At the r2SCAN+rVV10//rev-vdW-DF2 level, the SiH3N(CH3)2 adsorbate on a C54-type TiSi2(111) slab with Si termination and 8.8 preadsorbed CH3 per nm² (supercell area of 1.36 nm²) (remark: may include a further rebuilding of the surface; a rough estimate, and no saddle) shows an energy to press the molecule through the layer, relative to the gas of 0.83 eV.